optB88-vdW gives PbCdPF in P4/nmm, No. 129 (remark: doubtful) a harmonic average of the effective mass of holes over crystal directions of 0.662 m_e.

DFT (PBEsol) gives GaAlBN3 in P3m1 a harmonic average of the effective mass of holes over crystal directions of 0.566 m_e.

DFT (PBEsol) predicts that YAl₃B₂N₆ in P3m1, No. 156 (lattice fixed to that of InAl₃B₂N₆) has a harmonic average of the effective mass of holes over crystal directions of 0.801 m_e.

DFT (PBEsol) predicts that the bismuth gallium oxide BiGaO₃ in I4/mcm, No. 140 (remark: doubtful) has a harmonic average of the effective mass of holes over crystal directions of 1.492 m_e.

DFT (PBEsol) predicts that SiO₂ in I4/mmm, No. 139 (under an applied pressure of 3 GPa) (remark: doubtful) has a harmonic average of the effective mass of holes over crystal directions of 2.016 m_e.

DFT (PBE) predicts that NaLaTi2O6 in Amm2 (remark: doubtful) has a harmonic average of the effective mass of holes over crystal directions of 1.349 m_e.

DFT (PBEsol) predicts that ordered Hg₀.₅Zn₀.₅S in P6₃mc, No. 186 has a harmonic average of the effective mass of holes over crystal directions of 0.165 m_e, a shear modulus (VRH average) of 22.60 GPa, a Young's modulus (Voigt–Reuss–Hill average) of 60.92 GPa, an elastic constant C11 of 92.17 GPa and an elastic constant C12 of 51.39 GPa.

LDA+U gives the calcium titanium zirconium oxide Ca₂TiZrO₆ in P4/mmm, No. 123 (remark: doubtful) a harmonic average of the effective mass of holes over crystal directions of 1.256 m_e.

DFT (PBEsol) predicts that ordered Mg₀.₄Zn₀.₆O in Cm, No. 8 (remark: doubtful) has a harmonic average of the effective mass of holes over crystal directions of 0.718 m_e.

DFT (PBEsol) predicts that the cesium zinc mercury chloride Cs₄ZnHgCl₈ in Pm, No. 6 (remark: doubtful) has a harmonic average of the effective mass of holes over crystal directions of 1.273 m_e.

DFT (PBEsol) predicts that NaLaHfSnO₆ in I4̄, No. 82 (uniaxially strained by -1.6% along [110]) has a harmonic average of the effective mass of holes over crystal directions of 1.658 m_e, an E(ε) − E(0) of 2.734 meV atom⁻¹ and a σ (uniaxial, tension positive) of -4.044 GPa.

DFT (PBE) predicts that LuVO4 in P21 (on the lattice of LuNbO4) (remark: doubtful) has a harmonic average of the effective mass of holes over crystal directions of 2.153 m_e.

DFT (PBEsol) predicts that the barium tin chloride BaSnCl₄ in R3̄m, No. 166 (remark: doubtful) has a harmonic average of the effective mass of holes over crystal directions of 2.200 m_e.

DFT (PBE) predicts that MgGeO₃ in C2/m, No. 12 (uniaxially strained by -0.75% along [100]) has a harmonic average of the effective mass of holes over crystal directions of 2.886 m_e, an E(ε) − E(0) of 0.219 meV atom⁻¹ and a σ (uniaxial, tension positive) of -0.841 GPa.

DFT (PBEsol) gives In3Al2P4Sb in Cm a harmonic average of the effective mass of holes over crystal directions of 0.316 m_e.

DFT-LDA predicts that SnSiGe₂O₈ in P2/m, No. 10 ([001]–[010] shear strain: +2.25%) has a harmonic average of the effective mass of holes over crystal directions of 1.431 m_e, an E(ε) − E(0) of 2.235 meV atom⁻¹ and a stress in shear of 3.407 GPa.

PBE+D3 gives thortveitite-type In₂Ge₂O₇ (+1.2% (010) biaxial strain) a harmonic average of the effective mass of holes over crystal directions of 1.120 m_e.

DFT (r2SCAN) gives ScTaO4 in Cmc21 (remark: doubtful) a harmonic average of the effective mass of holes over crystal directions of 1.509 m_e.

DFT (r2SCAN) gives Mg3S2Se in R3 a harmonic average of the effective mass of holes over crystal directions of 0.755 m_e.

DFT (PBEsol) predicts that CdMg4S5 in R3m has a harmonic average of the effective mass of holes over crystal directions of 0.598 m_e.

DFT-LDA predicts that the bismuth manganese sulfide BiMnS₃ in C2/m, No. 12 (+0.75% (010) biaxial strain) (remark: doubtful) has a harmonic average of the effective mass of holes over crystal directions of 0.675 m_e.

DFT (PBE) gives the lanthanum yttrium aluminum oxide LaYAl₂O₆ in P4/mmm, No. 123 (under an applied pressure of 2.5 GPa) (remark: doubtful) a harmonic average of the effective mass of holes over crystal directions of 0.868 m_e.

PBE+D3(BJ) gives 1T-HfSe₂ in P3̄m1, No. 164 (-0.5% (0001) biaxial strain) (remark: doubtful: the gap is so narrow that the bands may be inverted) a harmonic average of the effective mass of holes over crystal directions of 0.265 m_e.

DFT (r2SCAN) gives Cs₂RbAsBr₆ in Fm3̄m, No. 225 (+0.5% (001) biaxial strain) a harmonic average of the effective mass of holes over crystal directions of 1.185 m_e, an E(ε) − E(0) of 0.178 meV atom⁻¹ and an average in-plane normal stress (+ tensile, − compressive) of 0.201 GPa.

DFT (PBEsol) predicts that the magnesium gallium aluminum oxide MgGaAlO₄ in Imma, No. 74 (-1.5% (001) biaxial strain) (remark: doubtful) has a harmonic average of the effective mass of holes over crystal directions of 1.931 m_e.

DFT (PBEsol) predicts that Ag₆AsPS₆ in R3, No. 146 (uniaxially strained by +2.4% along [0001]) has a harmonic average of the effective mass of holes over crystal directions of 0.521 m_e, an E(ε) − E(0) of 0.324 meV atom⁻¹ and a σ (uniaxial, tension positive) of 0.221 GPa.

DFT (PBE) gives scheelite-type AgTcO₄ in I4₁/a, No. 88 (uniaxially strained by +3% along [001]) (remark: doubtful) a harmonic average of the effective mass of holes over crystal directions of 2.289 m_e.

WC gives the indium scandium nitride In₅ScN₆ in P31m, No. 157 a harmonic average of the effective mass of holes over crystal directions of 0.373 m_e.

optB88-vdW predicts that SnGe3O8 in P2 (+2% uniaxial strain along [001], other dimensions held) (remark: doubtful) has a harmonic average of the effective mass of holes over crystal directions of 0.543 m_e.

DFT (r2SCAN) predicts that GaAlB₂N₄ in Cm, No. 8 (-3% (100) biaxial strain) has a harmonic average of the effective mass of holes over crystal directions of 0.736 m_e, an E(ε) − E(0) of 30.79 meV atom⁻¹ and an average in-plane normal stress (+ tensile, − compressive) of -20.30 GPa.

DFT (r2SCAN) predicts that La₂Si₂O₇ in P2₁/m, No. 11 has a harmonic average of the effective mass of holes over crystal directions of 1.876 m_e.

DFT (PBEsol) predicts that LuNbO4 in P-4m2 (remark: doubtful) has a harmonic average of the effective mass of holes over crystal directions of 1.348 m_e.